According to r2SCAN shifted to the HSE06 gap, CsK2PdF5 in P4/mbm has an index of refraction at 589 nm for light polarized perpendicular to the c-axis of 1.55 and an index of refraction along c at a wavelength of 589 nm of 1.57.

According to r2SCAN shifted to the HSE06 gap + spin-orbit coupling, Cs2PbHg2Te4 in C2/m has a n(589 nm) at 5° from c of 3.26, a refractive index nearly perpendicular to (100) at a wavelength of 589 nm of 3.72 and a refractive index for 589 nm light polarised parallel to the b-axis of 3.87.

At the r2SCAN shifted to the HSE06 gap level, CaLaAgF6 in P3 shows an index of refraction at 589 nm for light polarized perpendicular to the c-axis of 1.62 and an index of refraction along c at a wavelength of 589 nm of 1.63.

According to r2SCAN shifted to the HSE06 gap, stannite Cu2FeSnS4 has an index of refraction at 589 nm for light polarized perpendicular to the c-axis of 3.40 and an index of refraction along c at a wavelength of 589 nm of 3.77.

At the r2SCAN+rVV10 shifted to the HSE06 gap level, RbYZnCl6 in P-31c shows an index of refraction at 589 nm for light polarized perpendicular to the c-axis of 1.70 and an index of refraction along c at a wavelength of 589 nm of 1.68.

At the r2SCAN shifted to the HSE06 gap level, PmTb3S6 in P21/m shows an index of refraction at 3° to the a-axis for a wavelength of 589 nm of 2.66, a refractive index for 589 nm light polarised parallel to the b-axis of 2.69 and a n(589 nm) nearly ⊥ ab of 2.70.

According to r2SCAN shifted to the HSE06 gap + spin-orbit coupling, RbKSn2Bi2 in P3m1 has an index of refraction at 589 nm for light polarized perpendicular to the c-axis of 4.17 and an index of refraction along c at a wavelength of 589 nm of 3.02.

At the r2SCAN+rVV10 shifted to the HSE06 gap level, K2LiTiAs2 in Ibam shows a real part of the refractive index for E ∥ a at 589 nm of 2.66, a refractive index for 589 nm light polarised parallel to the b-axis of 2.53 and an index of refraction along c at a wavelength of 589 nm of 3.23.

At the r2SCAN shifted to the HSE06 gap level, KAgZrSeS2 in P21/m shows an index of refraction at 18° to the a-axis for a wavelength of 589 nm of 2.62, a refractive index for 589 nm light polarised parallel to the b-axis of 3.05 and a n(589 nm) at 37° from c of 3.13.

According to r2SCAN+rVV10 shifted to the HSE06 gap, Ce2NI3 in C2/m has a refractive index for 589 nm light polarised at an angle of 13° to the b-axis of 2.04, an index of refraction at 18° to the a-axis for a wavelength of 589 nm of 2.22 and a n(589 nm) at 43° from c of 2.36.

According to r2SCAN+rVV10 shifted to the HSE06 gap, Pb2CdO2Br2 in C2/m has a n(589 nm) at 55° from c of 2.27, a refractive index for 589 nm light polarised parallel to the b-axis of 2.34 and an index of refraction at 21° to the a-axis for a wavelength of 589 nm of 2.35.

According to r2SCAN+rVV10 shifted to the HSE06 gap, monoclinic MnSb2S4 has a n(589 nm) nearly ⊥ ab of 3.36, an index of refraction at 8° to the a-axis for a wavelength of 589 nm of 3.68 and a refractive index for 589 nm light polarised at an angle of 8° to the b-axis of 3.78.

At the r2SCAN+rVV10 shifted to the HSE06 gap level, C8H20Br2CoO6 in P-1 shows an index of refraction at 40° to the a-axis for a wavelength of 589 nm of 1.56, a refractive index for 589 nm light polarised at an angle of 52° to the b-axis of 1.57 and a n(589 nm) at 29° from c of 1.61.

At the r2SCAN+U shifted to the HSE06 gap level, NiMnO2(OH) in Cmc21 shows a real part of the refractive index for E ∥ a at 589 nm of 2.21, a refractive index for 589 nm light polarised parallel to the b-axis of 2.13 and an index of refraction along c at a wavelength of 589 nm of 1.95.

According to r2SCAN shifted to the HSE06 gap, K2MnCr2S6 in C2/m has a n(589 nm) nearly ⊥ ab of 2.23, a refractive index for 589 nm light polarised parallel to the b-axis of 3.30 and an index of refraction at 3° to the a-axis for a wavelength of 589 nm of 3.33.

According to r2SCAN+U+rVV10 shifted to the HSE06 gap, HgMn3Cl8 in R-3m has an index of refraction at 589 nm for light polarized perpendicular to the c-axis of 1.93 and an index of refraction along c at a wavelength of 589 nm of 1.86.